First-principles data

- tetragonal BaNiRuP<sub>2</sub> in I-4m2: r²SCAN resistivity–mean free path product along the worst axis 28.8 ×10⁻¹⁶ Ω m², spin polarization of the current 7 %
- hexagonal HfZrCS in P6<sub>3</sub>mc: r²SCAN resistivity–mean free path product along the worst axis 45.7 ×10⁻¹⁶ Ω m²
- rhombohedral Hf<sub>3</sub>V<sub>8</sub>In in R3m: r²SCAN resistivity–mean free path product along the worst axis 23.8 ×10⁻¹⁶ Ω m², spin polarization of the current 0.0 %
- tetragonal SrMg<sub>2</sub>Pd<sub>2</sub> in I4/mmm: r²SCAN resistivity–mean free path product along the worst axis 16.9 ×10⁻¹⁶ Ω m²
- monoclinic La<sub>6</sub>Pd<sub>2</sub>N in P2<sub>1</sub>/c: r²SCAN resistivity–mean free path product along the worst axis 39.1 ×10⁻¹⁶ Ω m²
- hexagonal Pt<sub>2</sub>Zn<sub>3</sub>Ge<sub>2</sub> in P6<sub>3</sub>/mmc: r²SCAN resistivity–mean free path product along the worst axis 26.6 ×10⁻¹⁶ Ω m²
- orthorhombic NiPt<sub>3</sub>Al in Cmcm: r²SCAN resistivity–mean free path product along the worst axis 20.9 ×10⁻¹⁶ Ω m², spin polarization of the current 55 %
- tetragonal Ba<sub>2</sub>Pd<sub>4</sub>In<sub>3</sub>Bi in P-4m2: r²SCAN resistivity–mean free path product along the worst axis 63.0 ×10⁻¹⁶ Ω m²